At the DFT-LDA level, NiMgTe<sub>4</sub> (P2<sub>1</sub>/c, #14) (remark: doubtful: it includes the strain energy of another functional's geometry) shows a formation energy from the elements of -0.31 eV/atom. Measurements on YSi (Cmcm) find a formation enthalpy of -135 kJ/mol, or -0.698 eV/atom (298 K). At the GGA-PBE level, YSi (Pm-3m, #221) shows a formation energy from the elements of -0.42 eV/atom.